Q: What does optB86b-vdW give for a parallel bilayer of CdCl2 on GaSe midway between AbbA BcA and AbbA CaB stacking (sites lettered from the bottom, anions in capitals, strained to a common lattice) (remark: not checked against measurements; sensitive to the choice of valence shells)?
A: The total-energy difference E_tot − E_tot(AbbA BcA) is 12.79 meV per unit cell and the distance from the top atomic plane of the lower layer to the bottom atomic plane of the upper layer is 3.228 Å.